At the r2SCAN with HSE06 band edges level, Pt in an interstitial position (Pt_i) in alpha-N4Si3 (P31c) (remark: a lower state may be missing) shows a zero phonon line (electron capture at charge +1) of 3.90 eV, a relaxation energy (electron capture at charge +1) of 1.02 eV, a mean phonon energy (electron capture at charge +1) of 67 meV, a classical barrier to nonradiative capture (electron capture at charge +1) of 2.04 eV and an emission width at 300 K (electron capture at charge +1) of 0.66 eV.

At the r2SCAN with HSE06 band edges level, a Si dopant on an O site (Si_O) in cubic O3Y2 (remark: an unsure finite-size correction) shows a zero phonon line (hole capture at charge +3) of 3.25 eV, a relaxation energy (hole capture at charge +3) of 0.97 eV, a mean phonon energy (hole capture at charge +3) of 53 meV, a lower bound on the Huang Rhys factor (hole capture at charge +3) of 18.5, a classical barrier to nonradiative capture (hole capture at charge +3) of 1.34 eV and an emission width at 300 K (hole capture at charge +3) of 0.61 eV.